Ir2InB2 in I4/mmm, (105) surface by r2SCAN meta-GGA -> work function φ 4.51 eV
HfS2 in Pnma by r2SCAN meta-GGA -> ΔE$_{f}$ -1.57 eV atom⁻¹
C2 Sc1 Ta1 in #166 by r2SCAN meta-GGA -> average volume per atom 11.7 Å³/atom
Ga4 Sb2 Se1 Sn1 in #121, (101) facet by r2SCAN meta-GGA -> surface energy σ 0.61 J/m^2
NiSi2 in Fm-3m, (110) surface, no spin by DFT (PBEsol) -> work function φ 4.65 eV [observed: NiSi2 (Fm-3m): work function 5.03 eV]
C1 Fe3 Mo3 in #227, (100) facet by r2SCAN meta-GGA -> work function φ 3.89 eV
As2 Nb1 Ni1 in #62 by r2SCAN meta-GGA -> ΔE$_{f}$ -0.55 eV atom⁻¹
Ti4Al2CN in P-3m1 by r2SCAN meta-GGA -> calculated energy gap 0.00 eV